DFT results

Within PBEsol (partly with r2SCAN force constants) + T-matrix and Boltzmann transport, substitutional Sb on the B site in zinc-blende boron phosphide [F-43m, No. 216] (q = +1, 1 unpaired spin, without phonon-carrier scattering) (remark: the same calculation in r2SCAN missed its lab check on dopants that give free carriers; leaves out scattering by the defect's spin or reorientation; from a small supercell, whose images affect the defect strongly) is found to have a lattice thermal conductivity at 300 K (1e17 defects/cm³) of 489 W/(m K), a lattice thermal conductivity at 300 K (1e18 defects/cm³) of 459 W/(m K), a lattice thermal conductivity at 300 K (1e19 defects/cm³) of 340 W/(m K) and a lattice thermal conductivity at 300 K (1e20 defects/cm³) of 134 W/(m K).
Sn on B's site in BN [F-43m] (charge +1, no free-carrier scattering) was studied in HSE06 (partly with r2SCAN force constants) + T-matrix and Boltzmann transport (remark: the same calculation in r2SCAN missed its lab check on dopants that give free carriers; the defect's scattering is probably a little low; from a small supercell, whose images affect the defect strongly), where its lattice thermal conductivity at 300 K (1e17 defects/cm³) equals 897 W/(m K), its lattice thermal conductivity at 300 K (1e18 defects/cm³) equals 854 W/(m K), its lattice thermal conductivity at 300 K (1e19 defects/cm³) equals 689 W/(m K), its lattice thermal conductivity at 300 K (1e20 defects/cm³) equals 322 W/(m K) and its lattice thermal conductivity at 300 K (1e21 defects/cm³) equals 82.0 W/(m K).
Within PBEsol (partly with r2SCAN force constants) + T-matrix and Boltzmann transport, Hf on C's site in C [Fd-3m] (neutral) (remark: the same calculation in r2SCAN missed its lab check; from a small supercell, whose images affect the defect strongly) is found to have a lattice thermal conductivity at 300 K (1e17 defects/cm³) of 2270 W/(m K), a lattice thermal conductivity at 300 K (1e18 defects/cm³) of 2050 W/(m K), a lattice thermal conductivity at 300 K (1e19 defects/cm³) of 1260 W/(m K) and a lattice thermal conductivity at 300 K (1e20 defects/cm³) of 354 W/(m K).
Substitutional Co on the Ga site in wurtzite gallium nitride [P63mc, No. 186] (q = -1, S = 3/2, n_def = 1×10²⁰ cm⁻³, without phonon–carrier scattering, orientational average) was studied in PBEsol (partly with r2SCAN force constants) + T-matrix and Boltzmann transport (remark: the same calculation in r2SCAN missed its lab check on dopants that give free carriers; the defect's scattering is probably a little low; leaves out scattering by the defect's spin or reorientation), where its lattice thermal conductivity at 300 K (free paths limited by boundaries to 20 nm) equals 18.2 W/(m K), its lattice thermal conductivity at 300 K (free paths limited by boundaries to 100 nm) equals 45.9 W/(m K) and its lattice thermal conductivity at 300 K (free paths limited by boundaries to 1000 nm) equals 99.4 W/(m K).
Substitutional As on the Al site in wurtzite aluminum nitride (defect charge -2, As in a relaxed off-site position, scattering by free carriers excluded, 1e20 defects per cm³) was studied in HSE06 (partly with r2SCAN force constants) + T-matrix and Boltzmann transport (remark: the same calculation in r2SCAN missed its lab check on dopants that give free carriers; the defect's scattering is probably a little low; from a small supercell, whose images affect the defect strongly), where its lattice thermal conductivity at 300 K (perpendicular to c) equals 90.3 W/(m K) and its lattice thermal conductivity at 300 K (along c) equals 96.0 W/(m K).
Within HSE06 (partly with r2SCAN force constants) + T-matrix and Boltzmann transport, a Fe interstitial defect in 4H-silicon carbide (4H polytype, -2 charge state, free-carrier scattering neglected, directionally averaged) (remark: the same calculation in r2SCAN missed its lab check on dopants that give free carriers; the defect's scattering is probably a little low; from a small supercell, whose images affect the defect strongly) is found to have a lattice thermal conductivity at 300 K (1e17 defects/cm³) of 470 W/(m K), a lattice thermal conductivity at 300 K (1e18 defects/cm³) of 459 W/(m K), a lattice thermal conductivity at 300 K (1e19 defects/cm³) of 381 W/(m K) and a lattice thermal conductivity at 300 K (1e20 defects/cm³) of 207 W/(m K).
Within HSE06 (partly with r2SCAN force constants) + T-matrix and Boltzmann transport, substitutional S on the O site in sapphire (alumina) (neutral defect, directionally averaged) (remark: the same calculation in r2SCAN missed its lab check) is found to have a lattice thermal conductivity at 300 K (1e17 defects/cm³) of 37.3 W/(m K), a lattice thermal conductivity at 300 K (1e18 defects/cm³) of 37.3 W/(m K), a lattice thermal conductivity at 300 K (1e19 defects/cm³) of 36.6 W/(m K), a lattice thermal conductivity at 300 K (1e20 defects/cm³) of 31.9 W/(m K) and a lattice thermal conductivity at 300 K (1e21 defects/cm³) of 20.0 W/(m K).
Interstitial Ni in zinc-blende AlAs [F-43m] (neutral) was studied in PBEsol (partly with r2SCAN force constants) + T-matrix and Boltzmann transport (remark: the same calculation in r2SCAN missed its lab check; rough, as an atom is too loosely held to be harmonic), where its lattice thermal conductivity at 300 K (1e17 defects/cm³) equals 70.3 W/(m K), its lattice thermal conductivity at 300 K (1e18 defects/cm³) equals 67.9 W/(m K), its lattice thermal conductivity at 300 K (1e19 defects/cm³) equals 55.4 W/(m K), its lattice thermal conductivity at 300 K (1e20 defects/cm³) equals 28.7 W/(m K) and its lattice thermal conductivity at 300 K (1e21 defects/cm³) equals 11.2 W/(m K).
Within PBEsol (partly with r2SCAN force constants) + T-matrix and Boltzmann transport, a vacancy on P's site in zinc-blende indium phosphide [F-43m, No. 216] (q = +1, n_def = 1 × 10²⁰ cm⁻³, no scattering by free carriers) (remark: the same calculation in r2SCAN missed its lab check on dopants that give free carriers; the defect's scattering is probably a little low; a lower structure may have been missed; this charge state may not be the stable one; rough, as an atom is too loosely held to be harmonic) is found to have a lattice thermal conductivity at 300 K (free paths limited by boundaries to 20 nm) of 3.03 W/(m K), a lattice thermal conductivity at 300 K (free paths limited by boundaries to 100 nm) of 5.02 W/(m K) and a lattice thermal conductivity at 300 K (free paths limited by boundaries to 1000 nm) of 6.83 W/(m K).
Within HSE06 (partly with r2SCAN force constants) + T-matrix and Boltzmann transport, substitutional Si on the Be site in alpha-beryllium oxide (isotropic average, with 1e20 neutral defects per cm³) (remark: the same calculation in r2SCAN missed its lab check) is found to have a lattice thermal conductivity at 300 K (free paths limited by boundaries to 20 nm) of 40.8 W/(m K), a lattice thermal conductivity at 300 K (free paths limited by boundaries to 100 nm) of 77.9 W/(m K) and a lattice thermal conductivity at 300 K (free paths limited by boundaries to 1000 nm) of 109 W/(m K).
Within r2SCAN + T-matrix and Boltzmann transport, substitutional In on the B site in cubic boron arsenide [F-43m, No. 216] (charge state q = 0) (remark: this method missed its lab check) is found to have a lattice thermal conductivity at 300 K (1e17 defects/cm³) of 1420 W/(m K), a lattice thermal conductivity at 300 K (1e18 defects/cm³) of 1180 W/(m K), a lattice thermal conductivity at 300 K (1e19 defects/cm³) of 518 W/(m K), a lattice thermal conductivity at 300 K (1e20 defects/cm³) of 132 W/(m K) and a lattice thermal conductivity at 300 K (1e21 defects/cm³) of 40.6 W/(m K).
Substitutional Ta on the Al site in zinc-blende aluminum phosphide [F-43m, No. 216] (charge state 0, 2 unpaired spins, defect concentration 1e20 cm⁻³) was studied in PBEsol (partly with r2SCAN force constants) + T-matrix and Boltzmann transport (remark: the same calculation in r2SCAN missed its lab check; leaves out scattering by the defect's spin or reorientation), where its lattice thermal conductivity at 300 K (free paths limited by boundaries to 20 nm) equals 9.10 W/(m K), its lattice thermal conductivity at 300 K (free paths limited by boundaries to 100 nm) equals 16.4 W/(m K) and its lattice thermal conductivity at 300 K (free paths limited by boundaries to 1000 nm) equals 23.3 W/(m K).
Within HSE06 (partly with r2SCAN force constants) + T-matrix and Boltzmann transport, As on Ga's site in alpha-Ga2O3 [R-3c] (charge +2, no free-carrier scattering, averaged over directions) (remark: the same calculation in r2SCAN missed its lab check on dopants that give free carriers; the defect's scattering is probably a little low) is found to have a lattice thermal conductivity at 300 K (1e17 defects/cm³) of 14.7 W/(m K), a lattice thermal conductivity at 300 K (1e18 defects/cm³) of 14.7 W/(m K), a lattice thermal conductivity at 300 K (1e19 defects/cm³) of 14.6 W/(m K), a lattice thermal conductivity at 300 K (1e20 defects/cm³) of 13.8 W/(m K) and a lattice thermal conductivity at 300 K (1e21 defects/cm³) of 10.2 W/(m K).
Within HSE06 (partly with r2SCAN force constants) + T-matrix and Boltzmann transport, substitutional H on the As site in zinc-blende gallium arsenide [F-43m, No. 216] (net charge -2, off-centre H in the optimised geometry, akin to an interstitial with an adjacent vacancy, scattering by mobile carriers omitted) (remark: the same calculation in r2SCAN missed its lab check on dopants that give free carriers; the defect's scattering is probably a little low; may not be converged in the phonon mesh; from a small supercell, whose images affect the defect strongly; rough, as an atom is too loosely held to be harmonic) is found to have a lattice thermal conductivity at 300 K (1e17 defects/cm³) of 45.6 W/(m K), a lattice thermal conductivity at 300 K (1e18 defects/cm³) of 42.3 W/(m K), a lattice thermal conductivity at 300 K (1e19 defects/cm³) of 29.3 W/(m K) and a lattice thermal conductivity at 300 K (1e20 defects/cm³) of 9.60 W/(m K).
Within r2SCAN + T-matrix and Boltzmann transport, substitutional Y on the Sn site in tetragonal rutile tin dioxide (defect charge -1, conc. 1E20 cm-3, w/o free-carrier scattering, directional avg.) (remark: this method missed its lab check on dopants that give free carriers; the defect's scattering is probably a little low) is found to have a lattice thermal conductivity at 300 K (with only the defect's force-constant change) of 38.8 W/(m K).
Hf on In's site in bixbyite In2O3 [Ia-3] (C2-symmetric In site, charge +1, no free-carrier scattering, 1e20 defects/cm³) was studied in HSE06 (partly with r2SCAN force constants) + T-matrix and Boltzmann transport (remark: the same calculation in r2SCAN missed its lab check on dopants that give free carriers; the defect's scattering is probably a little low), where its lattice thermal conductivity at 300 K (with only the defect's force-constant change) equals 12.5 W/(m K).
Within PBEsol (partly with r2SCAN force constants) + T-matrix and Boltzmann transport, substitutional vanadium on the Hf site in monoclinic hafnium oxide [P21/c, No. 14] (defect charge +1, conc. 1E20 cm-3, w/o free-carrier scattering, directional avg.) (remark: the same calculation in r2SCAN missed its lab check on dopants that give free carriers; the defect's scattering is probably a little low; the host's anharmonic force constants fit less well than usual) is found to have a lattice thermal conductivity at 300 K (free paths limited by boundaries to 20 nm) of 4.76 W/(m K), a lattice thermal conductivity at 300 K (free paths limited by boundaries to 100 nm) of 7.24 W/(m K) and a lattice thermal conductivity at 300 K (free paths limited by boundaries to 1000 nm) of 10.0 W/(m K).
Within PBEsol (partly with r2SCAN force constants) + T-matrix and Boltzmann transport, Zr on Mg's site in MgO [Fm-3m] (charge +2, no free-carrier scattering, 1e20 defects/cm³) (remark: the same calculation in r2SCAN missed its lab check on dopants that give free carriers; the defect's scattering is probably a little low) is found to have a lattice thermal conductivity at 300 K (with only the defect's force-constant change) of 45.3 W/(m K).
Within r2SCAN + T-matrix and Boltzmann transport, interstitial O in zinc-blende GeSi [F-43m] (ordered model, neutral, 1e20 defects/cm³) (remark: this method missed its lab check; the real, disordered material conducts heat much less well; rough, as an atom is too loosely held to be harmonic) is found to have a lattice thermal conductivity at 300 K (with only the defect's force-constant change, as if it had no mass) of 65.2 W/(m K).
Y on Ge's site in diamond-cubic Ge [Fd-3m] (charge -1, Y relaxed off the site, no free-carrier scattering, 1e20 defects/cm³) was studied in r2SCAN + T-matrix and Boltzmann transport (remark: this method missed its lab check on dopants that give free carriers; rough, as an atom is too loosely held to be harmonic), where its lattice thermal conductivity at 300 K (with only the defect's mass change) equals 59.2 W/(m K) and its lattice thermal conductivity at 300 K (with only the defect's force-constant change) equals 21.0 W/(m K).
Substitutional C on the Sb site in cubic gallium antimonide (q = -1, without phonon-carrier scattering) was studied in HSE06 (partly with r2SCAN force constants) + T-matrix and Boltzmann transport (remark: the same calculation in r2SCAN missed its lab check on dopants that give free carriers; the defect's scattering is probably a little low), where its lattice thermal conductivity at 300 K (1e17 defects/cm³) equals 40.8 W/(m K), its lattice thermal conductivity at 300 K (1e18 defects/cm³) equals 40.4 W/(m K), its lattice thermal conductivity at 300 K (1e19 defects/cm³) equals 37.4 W/(m K), its lattice thermal conductivity at 300 K (1e20 defects/cm³) equals 24.6 W/(m K) and its lattice thermal conductivity at 300 K (1e21 defects/cm³) equals 9.75 W/(m K).
Substitutional N on the O site in monoclinic zirconia [P21/c, No. 14] (O site with CN = 3, q = -1, excl. free-carrier scattering, direction-averaged) was studied in r2SCAN + T-matrix and Boltzmann transport (remark: this method missed its lab check on dopants that give free carriers; the defect's scattering is probably a little low; the host's anharmonic force constants fit less well than usual), where its lattice thermal conductivity at 300 K (1e17 defects/cm³) equals 10.8 W/(m K), its lattice thermal conductivity at 300 K (1e18 defects/cm³) equals 10.8 W/(m K), its lattice thermal conductivity at 300 K (1e19 defects/cm³) equals 10.7 W/(m K), its lattice thermal conductivity at 300 K (1e20 defects/cm³) equals 10.6 W/(m K) and its lattice thermal conductivity at 300 K (1e21 defects/cm³) equals 9.16 W/(m K).
A Fe interstitial defect in indium gallium zinc oxide (ZnInGaO4) [R3m, No. 160] (ordered structure, charge state +3, 5 unpaired electrons, phonon-carrier scattering neglected, defect concentration 1×10²⁰ cm⁻³, directionally averaged) was studied in r2SCAN + T-matrix and Boltzmann transport (remark: this method missed its lab check on dopants that give free carriers; the defect's scattering is probably a little low; leaves out scattering by the defect's spin or reorientation; the real, disordered material conducts heat much less well), where its lattice thermal conductivity at 300 K (with only the defect's force-constant change, as if it had no mass) equals 16.8 W/(m K).
A vacancy on N's site in wurtzite indium nitride (q = +3, n_def = 1 × 10²⁰ cm⁻³, no scattering by free carriers) was studied in HSE06 (partly with r2SCAN force constants) + T-matrix and Boltzmann transport (remark: the same calculation in r2SCAN missed its lab check on dopants that give free carriers; the defect's scattering is probably a little low; a lower structure may have been missed; this charge state may not be the stable one), where its lattice thermal conductivity at 300 K (perpendicular to c) equals 43.2 W/(m K) and its lattice thermal conductivity at 300 K (along c) equals 45.5 W/(m K).